Computed values

Calculations on Na₂PdC₂ (P3̄m1) (5 GPa) with BLYP (remark: doubtful) yield a directionally averaged hole effective mass (harmonic mean) of 1.859 m0.
With PBE+D3(BJ), we obtain for AlB₃N₄ (Imm2) (3 GPa) (remark: doubtful) a directionally averaged hole effective mass (harmonic mean) of 1.111 m0.
Calculations on SnSiO4 (P21) (+3.6% uniaxial strain along [100]) with DFT (r2SCAN) yield a directionally averaged hole effective mass (harmonic mean) of 4.505 m0, an energy difference ΔE with respect to the unstrained lattice of 1.215 meV per atom and an applied uniaxial stress (σ > 0 for tension) of 1.113 GPa.
Calculations on a 2D sheet of HfZrN₂Br₂ (uniaxial strain εyy = +6%, y in-plane and ⊥ shortest lattice vector) with DFT (LDA) yield a directionally averaged hole effective mass (harmonic mean) of 1.414 m0, an energy difference ΔE with respect to the unstrained lattice of 27.41 meV per atom and an in-plane uniaxial stress (+ tensile, − compressive) of 7.948 N/m.
Experimentally, unstrained Fe2O3 (α, corundum, R-3c) has an ordered moment of 5 μB (for Fe). Calculations on α-Fe2O3 (R-3c) (+4.5% biaxial strain in the (0001) plane) with DFT-PBE (remark: doubtful: the run may have ended in a false, metastable or unconverged electronic or spin state) yield a directionally averaged hole effective mass (harmonic mean) of 1.262 m0 and a largest on-site spin moment of 3.697 μ_B.
With GLLB-SC, we obtain for AlIn₂Ga₃N₆ (Cm) (+1% uniaxial deformation along [100]) a directionally averaged hole effective mass (harmonic mean) of 0.427 m0.
Calculations on InAl2As2Sb (Imm2) with DFT-PBEsol yield a directionally averaged hole effective mass (harmonic mean) of 0.114 m0.
Calculations on Ruddlesden–Popper Li₂SrTa₂O₇ (I4/mmm) with DFT (r2SCAN) yield a directionally averaged hole effective mass (harmonic mean) of 1.558 m0.
With vdW-DF, we obtain for WMo₃S₃Te₅ (Pm) a directionally averaged hole effective mass (harmonic mean) of 2.065 m0.
With DFT-PBEsol, we obtain for K₄AgAuBi₂ (C2/m) (-0.5% equibiaxial strain in (100)) a directionally averaged hole effective mass (harmonic mean) of 1.177 m0, an energy difference ΔE with respect to the unstrained lattice of 0.161 meV per atom and a mean in-plane stress (negative in compression) of -0.128 GPa.
Calculations on Si3GeN4SeO (P1) (+0.75% biaxial strain in the (100) plane) with DFT (r2SCAN) (remark: doubtful) yield a directionally averaged hole effective mass (harmonic mean) of 3.468 m0.
As measured, unstrained SiC (6H, P63mc) has a hole mass of 1 m_e. With GFN1-xTB (tight binding), we obtain for moissanite-6H (SiC) (-0.8% equibiaxial strain in (0001)) a directionally averaged hole effective mass (harmonic mean) of 1.018 m0, an energy difference ΔE with respect to the unstrained lattice of 2.250 meV per atom and a mean in-plane stress (negative in compression) of -4.045 GPa.
With GFN1-xTB (tight binding), we obtain for GeSi₁₁ (C2) a directionally averaged hole effective mass (harmonic mean) of 0.289 m0.
With DFT (LDA), we obtain for SrYGaO₄ (I4mm) (4 GPa) a directionally averaged hole effective mass (harmonic mean) of 1.552 m0.
With vdW-DF, we obtain for SnSi₃O₈ (P2/m) (uniaxial ε_[001] = +1.5%, ε⊥ = 0) a directionally averaged hole effective mass (harmonic mean) of 1.452 m0.
Calculations on AlScTa₂O₈ (P2) with DFT-PBE yield a directionally averaged hole effective mass (harmonic mean) of 1.944 m0.